First-principles data

In4Te2SeS in P3m1, neutral Te-on-In antisite (site 1 of 4), 32-atom cell, from the pure elements by LDA (remark: doubtful: it includes the strain energy of another functional's geometry) -> formation enthalpy 2.09 eV
tantalum carbide in F-43m, V(C)× defect, 32-atom cell, C-rich by PBE -> formation enthalpy 2.06 eV
ScTaB4 in Pmmm, V(Sc)× defect, 24-atom cell, from the pure elements by LDA (remark: doubtful: it includes the strain energy of another functional's geometry) -> formation enthalpy 5.57 eV
InGaAl2O6 in R3, Ga(Al)× defect (site 2 of 2), 40-atom cell, from the pure elements by PBEsol -> formation enthalpy 2.96 eV
CsCl-type LiHg, V(Hg)× defect, 32-atom cell, Hg-rich by LDA (remark: doubtful: it includes the strain energy of another functional's geometry) -> formation enthalpy 1.15 eV
alpha-PbO2-type germanium dioxide in Pbcn, V(O)× defect, 24-atom cell, O-rich by PBE+D3(BJ) (remark: doubtful: it includes the strain energy of another functional's geometry) -> formation enthalpy 4.05 eV
ScInAl2N4 in P3m1, Sc(Al)× defect (site 2 of 2), 32-atom cell, from the pure elements by PBEsol -> formation enthalpy -0.82 eV
TiGeSi2O8 in Immm, V(O)× defect (next to 2 Si and 1 Ti), 36-atom cell, from the pure elements by MACE-MPA-0 (machine-learned potential) -> formation enthalpy 4.82 eV
TaSiAs in P4/nmm, Si(Ta)× defect, 24-atom cell, from the pure elements by r²SCAN -> formation enthalpy 4.74 eV
magnesium tin nitride in P3m1, V(Mg)× defect, under -2% of biaxial strain in the (0001) plane, 36-atom cell, from the pure elements by r2SCAN+rVV10 (remark: doubtful: it includes the strain energy of another functional's geometry) -> formation enthalpy 6.64 eV
Mg2SnSiN4 in I-4, Sn(Mg)× defect (site 1 of 2), 32-atom cell, from the pure elements by PBE (remark: doubtful: it includes the strain energy of another functional's geometry) -> formation enthalpy 5.13 eV
TaW3N4 in C2, neutral W vacancy (site 1 of 3), 24-atom cell, from the pure elements by PET-MAD-S 1.6 (machine-learned potential) -> formation enthalpy -2.92 eV
cristobalite-like boron phosphate, V(P)× defect, 48-atom cell, from the pure elements by r²SCAN (remark: doubtful: the run may have ended in a false, metastable or unconverged electronic or spin state) -> formation enthalpy 17.06 eV
AlGaN2 in P3m1, neutral N-on-Al antisite, 36-atom cell, from the pure elements by PET-OMat-S (machine-learned potential) -> formation enthalpy 8.86 eV
Sn2SiGeO8 in Immm, neutral O vacancy (next to 1 Si and 2 Sn), 24-atom cell, from the pure elements by revTPSS -> formation enthalpy 3.91 eV
CdInAlO4 in R3m, neutral Al vacancy, 28-atom cell, from the pure elements by LDA (remark: doubtful: it includes the strain energy of another functional's geometry) -> formation enthalpy 12.16 eV